Simulation summary

single cobalt adatom on the (100) surface of copper with quarter-monolayer carbon coverage; GGA-PBEsol (remark: the same calculation in r2SCAN+rVV10 missed its lab check on metal adatoms; the added element's arrangement is assumed); adsorption energy from the free atom (negative if bound): -4.067 eV
one adsorbed Mn atom on an Ru(101̄0) substrate; GGA-PBEsol (remark: the same calculation in r2SCAN+rVV10 missed its lab check on metal adatoms); adsorption energy from the free atom (negative if bound): -4.389 eV
single In adatom on the bare W termination of WC(0001); r²SCAN+rVV10 (remark: this method missed its lab check on metal adatoms); adsorption energy from the free atom (negative if bound): -3.014 eV
a single Si adatom on Ag(100); RPBE (remark: not checked against measurements); adsorption energy from the free atom (negative if bound): -3.487 eV
one adsorbed Fe atom on an Hf(0001) substrate; GGA-PBEsol (remark: the same calculation in r2SCAN+rVV10 missed its lab check on metal adatoms; the adatom is metastable, as it's lower once it enters or rearranges the surface; functionals disagree on its spin); adsorption energy from the free atom (negative if bound): -4.894 eV
a single Ti adatom on monolayer MoTe2; HSE06+D3(BJ)//r²SCAN+rVV10 (remark: the same calculation in r2SCAN+rVV10 missed its lab check on metal adatoms); adsorption energy from the free atom (negative if bound): -1.977 eV
one adsorbed Sn atom on an Rh(111) substrate; GGA-PBEsol (remark: the same calculation in r2SCAN+rVV10 missed its lab check on metal adatoms); adsorption energy from the free atom (negative if bound): -5.014 eV
N₁ on the siloxane-bridged α-quartz SiO₂(0001) surface; GGA-PBEsol (remark: not checked against measurements; the adatom is metastable, as it's lower once it enters or rearranges the surface); adsorption energy from the free atom (negative if bound): -0.010 eV
single cobalt adatom on the (111) surface of iridium with quarter-monolayer carbon coverage; RPBE (remark: the same calculation in r2SCAN+rVV10 missed its lab check on metal adatoms; the added element's arrangement is assumed); adsorption energy from the free atom (negative if bound): -5.423 eV
individual Nb atom on an uncovered InAs(110) substrate; GGA-PBEsol (remark: the same calculation in r2SCAN+rVV10 missed its lab check on metal adatoms; the adatom is metastable, as it's lower once it enters or rearranges the surface; it lies within the top layers, so is no ordinary adatom; functionals disagree on its spin); adsorption energy from the free atom (negative if bound): -4.778 eV
one Ga adatom on 4H-polytype SiC(0001) with every top Si capped by one H; HSE06+D3(BJ)//r²SCAN+rVV10 (remark: the same calculation in r2SCAN+rVV10 missed its lab check on metal adatoms); adsorption energy from the free atom (negative if bound): -0.532 eV
one adsorbed Ta atom on an Nb(110) substrate; GGA-PBEsol (remark: the same calculation in r2SCAN+rVV10 missed its lab check on metal adatoms); adsorption energy from the free atom (negative if bound): -6.971 eV
a single Ta adatom on Zn(0001); GGA-PBEsol (remark: the same calculation in r2SCAN+rVV10 missed its lab check on metal adatoms); adsorption energy from the free atom (negative if bound): -4.621 eV
a single C adatom on Au(100); r²SCAN+rVV10 (remark: not checked against measurements); adsorption energy from the free atom (negative if bound): -4.521 eV
single Al atom adsorbed on the W(110) surface at a biaxial tensile strain of 3%; RPBE (remark: the same calculation in r2SCAN+rVV10 missed its lab check on metal adatoms); adsorption energy from the free atom (negative if bound): -3.789 eV
isolated Pb_ad on H:Si(100)-(2×1) (one Si–H bond per dimer atom); r²SCAN+rVV10 (remark: this method missed its lab check on metal adatoms); adsorption energy from the free atom (negative if bound): -1.923 eV